| formula | symmetry | case | method | AMSET hole drift mobility at T = 600 K [cm²/(V s)] | AMSET hole mobility along the second-best axis at 600 K [cm²/(V s)] | relative contribution of polar optical phonons to hole scattering in the pure crystal at 600 K [%] | inverse hole lifetime due to polar phonons in the impurity-free crystal at 600 K [per ps] | AMSET-calculated mobility at 600 K for a hole concentration of 10¹⁹ cm⁻³ [cm²/(V s)] | p-type conductivity at p = 10¹⁹ cm⁻³ and 600 K (AMSET) [S/cm] |
|---|---|---|---|---|---|---|---|---|---|
| ScInS3 | Fddd | temperature: 600, bands: hse06, carriers: holes, doping: 19 | AMSET without the carriers' screening of phonons (r²SCAN's bands fitted to HSE06's, with spin-orbit coupling) | 3 | 3 | 98 | 335.3 | 3 | 5 |
| Cu₂InGaTeS₃ | P1 | temperature: 600, bands: hse06, carriers: holes, doping: 19 | AMSET without the carriers' screening of phonons (r²SCAN's bands fitted to HSE06's, without spin-orbit coupling) | 20 | 19 | 94 | 100.4 | 15 | 24 |